DFT results

RPBE//rev-vdW-DF2 run on adlayer of acac on Ni-terminated δ-Ni2Si(100) (axes b < a < c), 1.57 nm² cell, acac: acetylacetonate (remark: not checked against measurements) finished: average formation energy ΔE_form per adsorbed species at 0.6 adsorbates/nm², with gaseous CH4, H2O and H2 as references = 6.31 eV, average formation energy ΔE_form per adsorbed species at 1.3 adsorbates/nm², with gaseous CH4, H2O and H2 as references = 6.26 eV, average formation energy ΔE_form per adsorbed species at 1.9 adsorbates/nm², with gaseous CH4, H2O and H2 as references = 6.32 eV, average formation energy ΔE_form per adsorbed species at 3.2 adsorbates/nm², with gaseous CH4, H2O and H2 as references = 6.56 eV, average formation energy ΔE_form per adsorbed species at 3.8 adsorbates/nm², with gaseous CH4, H2O and H2 as references = 6.80 eV, average formation energy ΔE_form per adsorbed species at 4.5 adsorbates/nm², with gaseous CH4, H2O and H2 as references = 7.17 eV
rev-vdW-DF2 run on an adlayer of atomic Ir on Ir(211), 1.09 nm² cell (remark: not checked against measurements; at best metastable in rev-vdW-DF2; lies above a mixture of thinner and denser layers in rev-vdW-DF2) finished: average formation energy per adsorbate at a coverage of 17.4 nm⁻², relative to bulk Ir = 0.31 eV